Computed values

crystal; symmetry; functional; result
Ca₂O₁₂Pd₂SeTe; C2; SevenNet-l3i5 (machine-learned potential); "G_Hill 42.25 GPa; Young's modulus (Voigt–Reuss–Hill average) 109.9 GPa; highest phonon frequency at q = 0 for the cell used in the calculation 647.1 cm⁻¹; mixing energy relative to CaPdSeO₆ and CaPdTeO₆ in the P312 structure 0.562 meV per atom; VRH Poisson's ratio 0.301; vL (polycrystal) 5.553 km s⁻¹"
MnV₄W₃; P4/mmm; PET-OMat-S (machine-learned potential); "G_Hill 71.68 GPa; Young's modulus (Voigt–Reuss–Hill average) 194.9 GPa; elastic modulus C11 366.9 GPa; elastic modulus C12 165.7 GPa; elastic modulus C13 163.8 GPa; elastic modulus C33 366.2 GPa"